First-principles data

We ran RPBE on r²SCAN+rVV10 geometries on one Ta atom adsorbed on a freestanding 1H-MoS2 monolayer bearing one upper-surface V_S, at 2% biaxial tension (remark: the same calculation in r2SCAN+rVV10 missed its lab check) and found that its E_sheet + E_free atom − E_sheet+atom at the most stable site is 5.50 eV, its saddle-point energy for permeation relative to the free atom is -2.50 eV, its most favorable site energy, adatom on the perfect sheet as reference is -2.93 eV and its ΔE_TS for passing through the sheet (ref. adatom on pristine sheet) is 0.07 eV.
When interstitial H paired with Ti substituting for Al in ruthenium monoaluminide (Pm-3m, no. 221) (CsCl type structure, 108-site supercell) is calculated with RPBE on rescaled r²SCAN geometries (remark: not checked against measurements), the binding energy of the lowest-energy configuration found (positive = attractive) is 0.143 eV.
We ran RPBE on r²SCAN+rVV10 geometries on one Cs atom on free-standing monolayer 1H-MoTe2 with O in place of one Te of the upper face (remark: the same calculation in r2SCAN+rVV10 missed its lab check) and found that its E_sheet + E_free atom − E_sheet+atom at the most stable site is 1.57 eV, its saddle-point energy for permeation relative to the free atom is 5.30 eV, its most favorable site energy, adatom on the perfect sheet as reference is -0.62 eV and its ΔE_TS for passing through the sheet (ref. adatom on pristine sheet) is 6.26 eV.
When the H-N pair (interstitial H and interstitial N) in Ir (Fm-3m) (108-site supercell, 3.27 Å apart, sharing 1 host neighbour, H beside 6 Ir, N beside 4 Ir) is calculated with PBEsol on rescaled r²SCAN geometries (remark: not checked against measurements), the binding energy of the complex (positive if association is favoured) is -0.043 eV.
We ran PBEsol on rescaled r²SCAN geometries on interstitial O paired with Si substituting for Al in aluminium (Fm-3m, no. 225) (108-site supercell, 4.41 Å apart, sharing 1 host neighbour, O beside 4 Al) (remark: not checked against measurements) and found that its binding energy of the complex (positive if association is favoured) is -0.003 eV.
We ran rev-vdW-DF2 on r²SCAN+rVV10 geometries on Cd single atom on pristine GaSe monolayer, free-standing (remark: the same calculation in r2SCAN+rVV10 missed its lab check) and found that its E_sheet + E_free atom − E_sheet+atom at the most stable site is 0.12 eV and its saddle-point energy for permeation relative to the free atom is 2.18 eV.
We ran RPBE on rescaled r²SCAN geometries on the C-S pair (interstitial C and S on Ru's site) in Ru (P63/mmc) (96-site supercell) (remark: not checked against measurements; the interaction reaches far, so further shells and periodic images may matter) and found that its binding energy of the lowest-energy configuration found (positive = attractive) is 0.462 eV.
When the Mn_Al–C_Ni pair with C off-center in nickel monoaluminide (Pm-3m, no. 221) (CsCl type structure, 108-site supercell, 1.90 Å apart, on lattice sites 2.48 Å apart, sharing 3 host neighbours, C beside 1 Ni and 3 Al) is calculated with r2SCAN (remark: not checked against measurements; the lone C has another site of nearly the same energy; may include binding to the vacancy beside C), the binding energy of the complex (positive if association is favoured) is 0.610 eV.
We ran PBEsol on rescaled r²SCAN geometries on the substitutional Zn-Cl pair (both on Cu sites) in copper (Fm-3m, no. 225) (108-site supercell, 5.13 Å apart, on lattice sites 5.05 Å apart, sharing 1 host neighbour) (remark: the same calculation in r2SCAN missed its lab check on indium's pairs in Cu and Ag) and found that its binding energy of the complex (positive if association is favoured) is 0.010 eV.
When single cadmium adatom on suspended monolayer PtS2 (1T polytype) without defects is calculated with rev-vdW-DF2 on r²SCAN+rVV10 geometries (remark: the same calculation in r2SCAN+rVV10 missed its lab check; may not be converged), the E_sheet + E_free atom − E_sheet+atom at the most stable site is 0.11 eV.
When one Sr atom on free-standing monolayer h-BN with a four-atom hole (one N and its three neighbours) whose 6 rim atoms each carry one H is calculated with rev-vdW-DF2 on r²SCAN+rVV10 geometries (remark: the same calculation in r2SCAN+rVV10 missed its lab check), the E_sheet + E_free atom − E_sheet+atom at the most stable site is 0.29 eV, the saddle-point energy for permeation relative to the free atom is 1.26 eV, the most favorable site energy, adatom on the perfect sheet as reference is -0.07 eV and the ΔE_TS for passing through the sheet (ref. adatom on pristine sheet) is 1.49 eV.
When single Cd atom on S-deficient freestanding monolayer 1T-ZrS2, with a closest pair of S atoms removed from the top and bottom surfaces is calculated with r²SCAN+rVV10 (remark: this method missed its lab check; the empty opening is metastable), the E_sheet + E_free atom − E_sheet+atom at the most stable site is 1.11 eV, the saddle-point energy for permeation relative to the free atom is 0.52 eV, the most favourable site energy per Cd atom relative to bulk Cd is 0.22 eV, the transition-state energy of through-layer migration, bulk cadmium as reference is 1.84 eV, the most favorable site energy, adatom on the perfect sheet as reference is -0.81 eV and the ΔE_TS for passing through the sheet (ref. adatom on pristine sheet) is 0.82 eV.